SrRh2O6 (P-31m) was studied in DFT (PBEsol) (remark: doubtful), where its E$_{form}$ equals -1.25 eV atom⁻¹.

Al$_5$GaLa$_2$ (Amm2, #38) was studied in rev-vdW-DF2 (remark: doubtful: it includes the strain energy of another functional's geometry), where its E$_{form}$ equals -0.50 eV atom⁻¹.

Li2CaAg2As2 (R-3m) was studied in PET-OMAD-S (machine-learned potential), where its E$_{form}$ equals -0.63 eV atom⁻¹.

Within HSE06 hybrid DFT, L12 ZnCu$_3$ (remark: doubtful: it includes the strain energy of another functional's geometry) is found to have an E$_{form}$ of -0.07 eV atom⁻¹. In the lab, ZnCu3 (phase not stated) shows a formation enthalpy of -30.1 kJ/mol (298 K).

Within WC, VTiO$_4$ (P2$_1$2$_1$2$_1$, #19) (remark: doubtful: it includes the strain energy of another functional's geometry) is found to have an E$_{form}$ of -2.85 eV atom⁻¹.

Ga$_2$Ag$_8$Sb (C2/m, #12) was studied in MACE-MPA-0 (machine-learned potential), where its E$_{form}$ equals -0.01 eV atom⁻¹.

Within HSE06 hybrid DFT, Sn$_2$GeSiO$_8$ (Imm2, #44) is found to have an E$_{form}$ of -1.86 eV atom⁻¹.

α-uranium trioxide (P$\bar{3}$m1, #164) was studied in DFT (PBEsol), where its E$_{form}$ equals -2.99 eV atom⁻¹. Experimentally, UO3 (phase not stated) has a formation enthalpy of -3.27 eV/atom (298 K).

A sheet of VMo$_2$S$_3$Se$_3$ (Cm, #8) (1 layer thick) was studied in SCAN+rVV10 (remark: doubtful: it includes the strain energy of another functional's geometry), where its E$_{form}$ equals -0.79 eV atom⁻¹.

AlNi$_2$Nd$_2$ (Immm, #71) was studied in BEEF-vdW (remark: doubtful: it includes the strain energy of another functional's geometry), where its E$_{form}$ equals -0.40 eV atom⁻¹.

MgPbS2 (C2/m) was studied in HSE06 hybrid DFT, where its E$_{form}$ equals -0.99 eV atom⁻¹.

Ru$_4$Mn$_4$Ti$_4$ZrHf$_3$ (P$\bar{4}$3m, #215) was studied in MACE-MPA-0 (machine-learned potential), where its E$_{form}$ equals -0.45 eV atom⁻¹.

Within DFT (PBEsol), TaGaSrO$_5$ (C2/c, #15) is found to have an E$_{form}$ of -2.75 eV atom⁻¹.

Within WC, MoLu$_2$O$_6$ (I$\bar{4}$2m, #121) (remark: doubtful: it includes the strain energy of another functional's geometry) is found to have an E$_{form}$ of -2.97 eV atom⁻¹.

Within DFT-LDA, InHg$_2$SrSb (C2/m, #12) (remark: doubtful: it includes the strain energy of another functional's geometry) is found to have an E$_{form}$ of -0.43 eV atom⁻¹.

Within SevenNet-l3i5 (machine-learned potential), SnV$_4$C$_2$Se (P$\bar{6}$m2, #187) is found to have an E$_{form}$ of -0.46 eV atom⁻¹.

Within HSE06 hybrid DFT, WNb$_2$Si$_6$ (C222, #21) is found to have an E$_{form}$ of -0.52 eV atom⁻¹.

Within r2SCAN-L, VCs$_2$Cl$_4$Br$_2$ (I4/mmm, #139) (remark: doubtful: it includes the strain energy of another functional's geometry) is found to have an E$_{form}$ of -1.75 eV atom⁻¹.

Within PET-OMat-S (machine-learned potential), Fe$_4$HfGe$_6$ (I$\bar{4}$2m, #121) is found to have an E$_{form}$ of -0.20 eV atom⁻¹.

Within vdW-DF2, SnRhIrLaP (P4/nmm, #129) (remark: doubtful: it includes the strain energy of another functional's geometry) is found to have an E$_{form}$ of -0.66 eV atom⁻¹.

Within PET-MAD-S 1.6 (machine-learned potential), Mg4RhAu2Ag (R-3m) is found to have an E$_{form}$ of -0.50 eV atom⁻¹.

Within DFT (PBEsol), PtLa$_2$Se (R$\bar{3}$m, #166) is found to have an E$_{form}$ of -1.48 eV atom⁻¹.

Na2CuAs (Cmcm) was studied in PET-MAD-S 1.6 (machine-learned potential), where its E$_{form}$ equals -0.47 eV atom⁻¹.

Within MACE-MPA-0 (machine-learned potential), Zn2Ta3NbN8 (R-3m) is found to have an E$_{form}$ of -0.79 eV atom⁻¹.